Calculated properties

Within EAM (force field), the (1 0 0) surface plane of Pt₃Pd₂ in C2/m (12.0 Å thick) is found to have a surface formation energy of 2.07 J m-2.